Simulation summary

| Formula | Symmetry | System | Functional | Remark | Engineering shear strain at peak shear stress [%] |
|---|---|---|---|---|---|
| PtSi | Pnma, no. 62 | MnP-type structure, axes b < a < c, in shear on (010) along [001], other stresses relaxed | r2SCAN | not checked against measurements; in r2SCAN the structure is unstable, or nearly so, even before it's strained; earlier instabilities weren't tested | 17.5 |
| Fe | Im-3m | in shear on (110) along [001], other stresses relaxed | PBEsol | not checked against measurements; functionals differ widely for this metal; in PBEsol an instability sets in before the peak | 28 |
| BeTe | F-43m, no. 216 | in shear on (111) along [11-2], other stresses relaxed | r2SCAN | not checked against measurements; another distortion may set in much earlier; the crystal gives way abruptly | 45.5 |
| In | I4/mmm | body-centred tetragonal structure, in shear on (011) along [11-1], other stresses relaxed | RPBE | not checked against measurements; in r2SCAN the structure is unstable, or nearly so, even before it's strained; so low a stress is rough, and there may be a later peak; the functionals may not fail in the same way; earlier instabilities weren't tested | 19.9 |
| Ni2Si | Pnma, no. 62 | Co2Si-type structure, axes b < a < c, in shear on (010) along [001], other stresses relaxed | RPBE | not checked against measurements | 17.5 |
| Rh2Si | Pnma | Co2Si-type structure, axes b < a < c, in shear on (010) along [001], other stresses relaxed | RPBE | not checked against measurements; the functionals may not fail in the same way; the crystal gives way abruptly | 24.5 |
| TiN | Fm-3m, no. 225 | in shear on (111) along [11-2], other stresses relaxed | RPBE | not checked against measurements; in r2SCAN an instability sets in before the peak | 42 |